Calculated properties

When an O atom (bonded to 2 In and 1 Ga; 3.87 Å from the defect) at interstitial H (charge +1; as a hydroxyl; nearest metals Zn at 2.5 Å, In at 2.6 Å, Zn at 2.6 Å, In at 2.8 Å and In at 3.0 Å) in low-density amorphous InGaZnO<sub>4</sub> (4.75 g/cm³) is calculated with HSE06 on r²SCAN geometries (remark: such values missed their lab check; a learned potential made the glass), the ¹⁷O quadrupolar coupling constant C_Q is 3.89 MHz.